DFT results

Compound	Symmetry	System	Method	Remark	Isotropic ²⁹Si hyperfine coupling a [MHz]	Axial ²⁹Si hyperfine coupling b (A∥ = a + 2b) [MHz]
diamond cubic Si	Fd-3m	vacancy of Si, charge -1, spin 1/2, about C2v symmetry, nucleus: Si with 4 Si at 2.36 to 2.40 Å, 2.4 Å from the atom with the most spin, mean of 2 alike	HSE06	not the lowest state that a search found; the ground state is unsure; the isotropic part lacks core polarization	-40.4	-5.68
alpha-quartz SiO2	P3_221, trigonal	(Hf_Si + V_O) complex, charge +1, spin 1/2, about C1 symmetry, nucleus: Si with 3 O at 1.58 to 1.59 Å, with the most spin	DD-PBE0 on HSE06 geometries	this charge is never the stable one; the isotropic part lacks core polarization	-344	-31.6
β-Si3N4	-	(Ge_Si + O_i) complex, charge -1, spin 1/2, about C1 symmetry, nucleus: Si with 1 O at 1.76 Å and 4 N at 1.77 to 1.90 Å, 1.76 Å from the atom with the most spin	DD-PBE0 on HSE06 geometries	this charge is never the stable one; the isotropic part lacks core polarization	29.1	-0.57
4H-SiC	P6_3mc, hexagonal	(F_C + V_Si) complex, 4H polytype, charge +2, spin 3/2, on the hexagonal site of Si and the quasi-cubic site of C, about Cs symmetry, nucleus: Si with 4 C at 1.84 to 1.89 Å, 1.84 Å from the atom with the most spin	r²SCAN on HSE06 geometries	a state with opposed spins is lower; not HSE06's ground state; the isotropic part lacks core polarization	12.0	0.25